{"compound": "IrRuCa2O6", "space_group": "C2/m", "method": "r²SCAN", "ρ_calc [g cm⁻³]": 6.94, "formation energy ΔE_cp relative to the most competing phases [meV/atom]": 6, "atomization energy per atom [eV per atom]": 5.44}
{"compound": "HgMg3O4", "space_group": "Pm-3m", "method": "r2SCAN+rVV10", "ρ_calc [g cm⁻³]": 6.34, "formation energy ΔE_cp relative to the most competing phases [meV/atom]": 270, "atomization energy per atom [eV per atom]": 4.31, "N(E_F) [per eV per atom]": 0.06}
{"compound": "sulvanite-type Cu3VTe4", "space_group": "P-43m", "method": "r2SCAN+rVV10", "ρ_calc [g cm⁻³]": 6.23, "formation energy ΔE_cp relative to the most competing phases [meV/atom]": -28, "atomization energy per atom [eV per atom]": 3.68}
{"compound": "Bi3La4Se", "space_group": "P2/c", "method": "r2SCAN+rVV10", "ρ_calc [g cm⁻³]": 7.63, "formation energy ΔE_cp relative to the most competing phases [meV/atom]": 15, "atomization energy per atom [eV per atom]": 4.94, "N(E_F) [per eV per atom]": 0.33}
{"compound": "MoNb2Ti3", "space_group": "P21/m", "method": "r²SCAN", "ρ_calc [g cm⁻³]": 6.93, "formation energy ΔE_cp relative to the most competing phases [meV/atom]": 23, "atomization energy per atom [eV per atom]": 5.45, "N(E_F) [per eV per atom]": 1.07}
{"compound": "SnMg3Y4", "space_group": "R-3m", "method": "r²SCAN", "ρ_calc [g cm⁻³]": 4.22, "formation energy ΔE_cp relative to the most competing phases [meV/atom]": 45, "atomization energy per atom [eV per atom]": 3.43, "N(E_F) [per eV per atom]": 0.64}
{"compound": "MgTm2Se4", "space_group": "Fd-3m", "method": "r2SCAN+rVV10", "ρ_calc [g cm⁻³]": 5.99, "formation energy ΔE_cp relative to the most competing phases [meV/atom]": 0}
{"compound": "CrGaO3", "space_group": "C2/c", "method": "r²SCAN", "ρ_calc [g cm⁻³]": 5.36, "formation energy ΔE_cp relative to the most competing phases [meV/atom]": 9, "atomization energy per atom [eV per atom]": 5.22}
{"compound": "Pt2Pd3", "space_group": "I4/mmm", "method": "r²SCAN", "ρ_calc [g cm⁻³]": 15.61, "formation energy ΔE_cp relative to the most competing phases [meV/atom]": 10, "atomization energy per atom [eV per atom]": 4.74, "N(E_F) [per eV per atom]": 1.54}
{"compound": "Sn2ZnMgAs4", "space_group": "I-4", "method": "r2SCAN+rVV10", "ρ_calc [g cm⁻³]": 4.98, "formation energy ΔE_cp relative to the most competing phases [meV/atom]": 8, "atomization energy per atom [eV per atom]": 3.15}
{"compound": "Hf4BN2", "space_group": "C2/m", "method": "r²SCAN", "ρ_calc [g cm⁻³]": 12.70, "formation energy ΔE_cp relative to the most competing phases [meV/atom]": 61, "atomization energy per atom [eV per atom]": 7.22, "N(E_F) [per eV per atom]": 0.30}
{"compound": "Cu2SrGeS4", "space_group": "I-42m", "method": "r2SCAN+rVV10", "ρ_calc [g cm⁻³]": 4.31, "formation energy ΔE_cp relative to the most competing phases [meV/atom]": 45, "atomization energy per atom [eV per atom]": 4.22, "measured": "Cu2SrGeS4 (trigonal): density 4 g/cm³ (experimental density)"}